We ran SevenNet-l3i5 (machine-learned potential) on magnesium zinc gallium oxide (MgZn2Ga2O6) in R3m (remark: without LO-TO splitting) and found that its highest zone-center phonon frequency is 615 cm⁻¹.

We ran r²SCAN on magnesium cadmium palladium silicide (MgCdPd3Si) in R3m and found that its volume is 16.2 Å³ per atom.

When Ag2CuSbTe4 in I-42m is calculated with DFT-LDA, the formation energy is 0.04 eV per atom.

When ordered Sr0.5Ca0.5Ir2Ge2 in Cmmm (+1% biaxial strain in the (001) plane) is calculated with PET-OMat-S (machine-learned potential) (remark: without LO-TO splitting), the highest zone-center phonon frequency is 248 cm⁻¹.

When strontium mercury copper arsenide (SrHgCu2As2) in P-3m1 is calculated with GGA-PBEsol (remark: without LO-TO splitting), the highest zone-center phonon frequency is 190 cm⁻¹.

We ran HSE12s on strontium calcium bismuth oxide (Sr3Ca2Bi2O2) in P-4m2 and found that its calculated band gap is 1.15 eV.

We ran HISS+SOC on TiMo3Si2C6 in P3m1 (-0.75% uniaxial strain along [0001]) and found that its volume is 11.7 Å³ per atom.

When Pt2AuLi3 intermetallic in P4/mmm (at 3 GPa) is calculated with GGA-PBEsol, the density of states within about 0.2 eV of the Fermi level is 0.324 states/eV per atom.

When LiAgBiAsO6 in R3 is calculated with SevenNet-0 (machine-learned potential), the shear modulus (Hill average) is 12.63 GPa, the Young's modulus (Hill average) is 34.34 GPa, the highest zone-centre vibration of the computed cell is 589.2 cm⁻¹ and the Poisson's ratio (Hill average) is 0.359.

We ran optB88-vdW on magnesium sulphide in P4_2/mnm (at 6 GPa) and found that its calculated band gap is 2.87 eV.

When Sr2CAs2ClBr in Cm is calculated with DFT-LDA, the formation energy is -1.01 eV per atom.

We ran GGA-PBEsol on B4P2AsSb in P-4m2 and found that its elastic constant C13 is 73.75 GPa, its elastic constant C33 is 282.8 GPa, its elastic constant C44 is 143.6 GPa, its Poisson's ratio (Hill average) is 0.159, its Vickers hardness (empirical estimate) is 19.09 GPa and its longitudinal speed of sound in a polycrystal is 8.177 km/s.

When ScZrRhCu intermetallic in F-43m (at 3 GPa) is calculated with PET-OMAD-S (machine-learned potential) (remark: without LO-TO splitting), the highest zone-center phonon frequency is 239 cm⁻¹.

When BaMgGa2Al in I-4m2 is calculated with GGA-PBEsol, the density of states within about 0.2 eV of the Fermi level is 0.367 states/eV per atom, the shear modulus (Hill average) is 37.29 GPa, the Young's modulus (Hill average) is 89.70 GPa, the elastic constant C11 is 88.73 GPa, the elastic constant C12 is 31.17 GPa and the elastic constant C13 is 33.20 GPa.

When CsNaC2 in Pmmn is calculated with r²SCAN, the formation energy is 0.06 eV per atom.

When scandium indium nitride (Sc2InN3) in Immm is calculated with PBEsol on HSE06 bands + SOC, the electron mobility at 300 K (mean over directions) is 315.9 cm²/(V s), the electron mobility at 300 K (along the stress) is 344.2 cm²/(V s), the electron mobility at 300 K (across the stress, on average) is 301.7 cm²/(V s), the hole mobility at 300 K (mean over directions) is 151.2 cm²/(V s), the hole mobility at 300 K (along the stress) is 132.2 cm²/(V s) and the hole mobility at 300 K (across the stress, on average) is 160.7 cm²/(V s).